Calculated properties

With PBEsol ΔSCF on r²SCAN geometries, we obtain for Pb on Zr's site in monoclinic ZrO2 (P21/c) (charge -2, atom: O with 2 Zr at 1.96 to 2.08 Å and 1 Pb at 2.29 Å, 2.3 Å from the defect) (remark: such values missed their lab check) a core-level O 1s binding-energy shift (relative to the same site in the perfect crystal) of -0.78 eV and a core-level O 1s binding-energy shift (relative to the mean over O's sites in the perfect crystal) of -1.00 eV.
With DFT-LDA, we obtain for wurtzite-structure GaN with 16.7% of its cation sites occupied by In ((0001) film, in-plane biaxial strain -1%, a single quasi-random Ga40In8N48 configuration) (remark: not checked against measurements) a lattice constant a of 3.178 Å and a lattice constant c of 5.254 Å.
With DFT-LDA, we obtain for Sn-substituted Hf0.5Zr0.5O2 (monoclinic, P21/c) with a Sn cation fraction of 18.8% (fully relaxed, single Hf13Zr13Sn6O64 SQS) a mean static permittivity (at fixed strain) of 18.3, a lowest principal static permittivity (at fixed strain) of 15.1, a middle principal static permittivity (at fixed strain) of 18.7 and a highest principal static permittivity (at fixed strain) of 21.2.
With CCSD(T)//PBE0-D3(BJ), we obtain for the gas-phase reaction GeCl3(NC4H8) → GeCl3 + NC4H8 (NC4H8: pyrrolidino) (remark: not checked against measurements) a bond dissociation enthalpy at 298 K of 312.6 kJ/mol.
Calculations on an O atom (bonded to 2 In and 2 Zn; to 1 In and 2 Zn without the defect; 4.00 Å from the defect) at an O vacancy (charge 0; the missing O was bonded to 2 Ga and 1 Zn; nearest metals Ga at 1.4 Å, Zn at 1.4 Å, Ga at 2.1 Å, Zn at 3.5 Å and Zn at 3.6 Å) in amorphous phase of InGaZnO4 (3 K/ps quench) with r2SCAN meta-GGA (remark: such values missed their lab check; a learned potential made the glass) yield a quadrupole coupling C_Q of ¹⁷O of -2.06 MHz and a field-gradient asymmetry η of 0.38.
Calculations on a 5-atom Rh nucleus on F-covered α-Al2O3(0001) with an areal density of 15.3 bridging F atoms per nm² (not reacted with the substrate) with DFT (PBEsol) (remark: the same calculation in r2SCAN+rVV10 missed its lab check; the program warned about an electronic state; the flat form isn't level) yield an energy of the heaped or upright form less the flat-lying form of -1.28 eV.
Calculations on TiCl4 on (2×2)-reconstructed InP(100) with one H per surface P dimer (adsorbed as the whole molecule, 0.72 per square nanometre) with r²SCAN+rVV10 yield a deformation energy of the surface of 0.22 eV, a deformation energy of the adsorbate of 1.23 eV, an interaction energy of the deformed adsorbate and surface of -2.51 eV, a nonlocal dispersion term of the adsorption energy of -0.45 eV, a zero-point energy change on adsorption of 0.01 eV and a highest harmonic wavenumber of the adsorbate of 469 cm-1.
With rev-vdW-DF2//r²SCAN+rVV10, we obtain for the reaction HfCp(NMe2)3 → C11H22HfN3* + H* (by C-H scission; HfCp(NMe2)3 = (cyclopentadienyl)tris(dimethylamido)hafnium) at a full inhibitor layer of hexafluoroacetylacetone (enol) (bound by Hhfac → C5HO2F6* + ½ H2; 2.5 per nm²) on bare Ru(0001) surface (A = 1.57 nm² per cell) (remark: not checked against measurements; an unconfirmed saddle; the inhibitors move aside, over an unknown barrier) a transition-state energy (relative to the separated reactants) of 0.10 eV, an activation barrier (from the adsorbed state) of 0.80 eV and a shift of the transition-state energy by the inhibitor (inhibited less uninhibited surface, each at its best site) of 2.43 eV.
With ωB97M-V//r²SCAN+rVV10, we obtain for the reaction [C2H3O2]* + Hf(OtBu)4 → OtBu* + [C2H3O2]Hf(OtBu)3 (Hf(OtBu)4 = tetrakis(tert-butoxo)hafnium) at a full inhibitor layer of acetic acid (bound by AcOH + NH2* → C2H3O2* + NH3; 4.3 per nm²), less one molecule per cell, on amorphous Si3N4 with 4.3×10¹⁴ cm⁻² NH2 and 4.3×10¹⁴ cm⁻² NH (A = 1.16 nm² per cell) (remark: not checked against measurements; an unconfirmed saddle; crowded by its periodic images; its edge-sharing tetrahedra may be unusually reactive; one patch of a glass that a learned potential made; the slab has a lower form) an activation barrier (from the adsorbed state) of 3.15 eV.
Calculations on O vacancy in the vicinity of the a-InGa3Zn2O8/a-HfO2 interface (1.4 Å deep in a-InGa3Zn2O8 from interface 1, bonded to 2 Ga and 1 Hf, for E_F at the valence band edge of a-InGa3Zn2O8 and O2 molecules as the reservoir) with HISS (remark: one site in one model; includes a wider rearrangement of the stack; not checked against measurements) yield a formation energy (charge +1) of 0.12 eV.
Calculations on subsurface O_i in CoSi2(111) (Si termination) (adsorbate density 4.0 O nm⁻² (2/cell), lowest-energy position of the weakest-bound atom for depths from 2.58 to 5.16 Å, remaining adsorbates on the surface) with rev-vdW-DF2 (remark: a whole plane shifted sideways, so it may depend on the slab's size) yield a vibrational frequency of O in the fixed host (lowest of three modes) of 240 cm⁻¹, a vibrational frequency of O in the fixed host (middle of three modes) of 643 cm⁻¹ and a vibrational frequency of O in the fixed host (highest of three modes) of 707 cm⁻¹.
With r²SCAN+rVV10, we obtain for B-doped m-Hf0.5Zr0.5O2 (P21/c), 12.5 cat% B, with 3.12% compensating O vacancies (fully relaxed, single Hf14Zr14B4O62 SQS) a density of 7.244 g/cm³ and an effective polar phonon frequency of 369 cm-1.